Calculated properties

crystal, space group, case, method, energy to create one oxygen vacancy on a crystal facet [eV]
Gd₂W₄O₁₅, "P2₁/c, No. 14", -, r²SCAN+U, 3.96
Ca2BiMnO6, Cmc21, -, r2SCAN, 2.91
Gd₂MoO₆, "C2/c, No. 15", -, r2SCAN, 3.81
γ-trititanium pentoxide, -, -, r²SCAN+U, 4.45
YRuO3, Pnma, -, r2SCAN, 3.59
In₆MoO₁₂, "R3̄, No. 148", -, r2SCAN, 3.11
K₄UO₅, "P1̄, No. 2", -, r2SCAN, 4.37
La₂Mo₂O₇, "Pnnm, No. 58", -, r²SCAN+U, 3.99
Ba₃In₂O₆, "I4/mmm, No. 139", "element: O, face: (1 0 1)", r2SCAN, 2.63
Bi2MnScO6, C2/c, -, r²SCAN+U, 1.89
CoV₃O₈, "Iba2, No. 45", -, r²SCAN+U, 3.54
2H-BaNiO3, P63/mmc, -, r²SCAN+U, 1.45
Sr2MnMoO6, P21/c, "element: O, face: (0 0 1)", r²SCAN+U, 3.37
Li₉Mn₇O₁₆, "P1̄, No. 2", -, r²SCAN+U, 3.30
Fe₁₉Si₁₂O₄₈, "P1̄, No. 2", -, r²SCAN+U, 4.31
VBO₄, "I4̄, No. 82", -, r2SCAN, 3.69